r2SCAN+rVV10 with HSE06 band edges gives the Zr3GeO8 (001) (I-42m)/zirconia (001) (P42/nmc) heterointerface a valence offset (film less substrate) of 0.0441 eV and a conduction offset (film less substrate) of 0.0671 eV.